| crystal | space group | system | theory | remark | result |
|---|---|---|---|---|---|
| hexagonal Al3 Ca2 Pd1 | P6₃/mmc | (101̄0) surface, film thickness 9.7 Å | GGA-PBEsol | - | calculated band gap 0.0 eV |
| orthorhombic As1 In3 S2 | Immm | - | TASK | - | density of states within about 0.2 eV of the Fermi level 0.226 states/eV per atom |
| In5GaSe3S3 | Cm | sheet, 1 layer | HSE06+D3 | - | mean distance to the nearest neighbour 2.519 Å; height between the outermost atoms 5.419 Å; lattice constant a 3.887 Å; lattice constant b 20.26 Å |
| Ge2Si9C | Cm | neutral Ge interstitial, 36-atom cell | r²SCAN | - | largest shift of a host atom 0.304 Å |
| monoclinic Au2 Cu5 Pd4 | C2/m | (100) surface, film thickness 12.8 Å | HSE | - | work function 4.7 eV |
| tetragonal Mo1 Ta3 | P4/nmm | - | GGA-PBEsol | - | density of states within about 0.2 eV of the Fermi level 1.054 states/eV per atom |
| triclinic Al1 N5 P1 Sc2 Y3 | P1 | near configuration | PET-OMat-S (machine-learned potential) | - | interaction energy of the pair (negative for attraction) -0.660 eV |
| Ir2 Mo1 | - | (001)-oriented film, film thickness ca. 11 Å, {0001} surface in the underlying hexagonal setting, Rh substitution at the outermost Ir positions | HSE | - | calculated band gap 0.0 eV |
| cubic Ag1 Sr4 | Pm3̄m | neutral Nᵢ, supercell of 35 atoms | r²SCAN | - | density of states within about 0.4 eV of the Fermi level 0.904 states/eV per atom |
| Zr4NbC4 | I4/m | - | GGA-PBEsol | - | lowest optical phonon at the zone centre (negative if imaginary) 176.7 cm⁻¹ |
| rhombohedral As3 Ga4 In1 N2 | R3m | - | r²SCAN | - | volume 19 Å³/atom |
| Zr3FeCo2Ga3 | P-62m | - | DFT-LDA | doubtful: it includes the strain energy of another functional's geometry | energy of mixing from ZrCoGa and ZrFeGa in the P-62m structure 4.906 meV/atom |
| InSb-IV | Cmcm | vanadium incorporated on the In sublattice (site 2 of 2), 1-in-12 replacement | DFT-LDA | - | density of states within about 0.4 eV of the Fermi level 0.451 states/eV per atom; spin polarisation near the Fermi level 19.80 %; net spin moment of the cell 2.526 μB; largest spin moment on one atom 2.458 μB |
| tetragonal Ga1 Ti1 Zn1 Zr1 | I4̄m2 | (100) surface, film thickness 4.1 Å | r²SCAN | - | surface energy 1.7 J/m2 |
| Rb4HfTe4 | I-42m | P substituting for Te, 1 in 16 | r²SCAN | - | net spin moment of the cell 1 μB; largest spin moment on one atom 0.426 μB |
| monoclinic Cs1 H2 N1 | P2₁/m | (110) surface, film thickness 9.6 Å | DFT-LDA | - | ionization potential 3.0 eV |
| trigonal Al1 La2 Pd6 | P3̄m1 | (101̄0) surface, film thickness 5.0 Å | HSE | - | density of states within about 0.2 eV of the Fermi level 0.389 states/eV per atom |
| orthorhombic P4 Pd1 Sr3 | Immm | - | r2SCAN+SOC | doubtful: it includes the strain energy of another functional's geometry | formation energy -1.1 eV/atom |
| cubic Co4 In1 S8 | F4̄3m | (001) surface, film thickness 4.8 Å | PBEsol+SOC | - | surface energy 0.4 J/m2 |
| tetragonal Al1 Mo1 Ta1 Ti1 | P4mm | Hf_{Ta}, 1-in-8 replacement | r²SCAN | - | substitution energy 0.0 eV |
| trigonal Hf2 Se4 Ta1 Te2 | P3m1 | S_{Te} (next to 3 Hf), 1-in-8 replacement | rVV10 | - | density of states within about 0.4 eV of the Fermi level 0.336 states/eV per atom |
| ScInTe2 | R-3m | (11-20) surface, 10.4 Å film | N12 | doubtful | work function 3.6 eV |
| CaMg2Au2 | P4/mmm | neutral Mg vacancy, 30-atom cell | HSE | - | density of states within about 0.4 eV of the Fermi level 0.377 states/eV per atom |
| SrLa2 | P-3m1 | (10-10) surface, 13.1 Å film | GGA-PBEsol | - | calculated band gap 0.0 eV |